DFT results

According to DFT-HSE06, a Ge<sub>5</sub>Si<sub>3</sub>C<sub>2</sub>(010) slab (Imm2) (7.3 Å thin film) has a DOS within ~0.2 eV of E<sub>F</sub> of 0.150 states/eV per atom.